DFT results

According to r2SCAN+rVV10, a two-dimensional structure of BiScSb2Se2Te4 (remark: doubtful: it includes the strain energy of another functional's geometry) has a mixing energy relative to isostructural BiSbSeTe2 and ScSbSeTe2 sheets of 5.273 meV/atom.